Calculated properties

Q: What does r2SCAN molecular dynamics give for a recoiling In atom in InGaAs2 (CuAu-ordered zinc blende structure, bonded to 4 As, 144-atom cell at 0 K, kicked about 3° off [100], 56° from pointing at a bonded neighbour, on a line that passes 1.9 Å from the As atom 4.5 Å ahead) (remark: not checked against measurements)?
A: The energy stored in the relaxed damage (after a recoil of 18.8 eV) is 5.25 eV and the energy stored in the relaxed damage (after a recoil of 20.6 eV) is 5.25 eV.

Q: What does r2SCAN ΔSCF give for Re replacing Zr in monoclinic zirconium dioxide (charge +3, atom: O with 1 Re at 1.83 Å and 2 Zr at 2.29 to 2.34 Å, 1.8 Å from the defect) (remark: such values missed their lab check)?
A: The core-level O 1s binding-energy shift (relative to the same site in the perfect crystal) is 1.89 eV, the core-level O 1s binding-energy shift (relative to the mean over O's sites in the perfect crystal) is 1.67 eV, the initial-state part of the O 1s shift (relative to the same site in the perfect crystal) is 2.56 eV and the final-state (screening) part of the O 1s shift (relative to the same site in the perfect crystal) is -0.67 eV.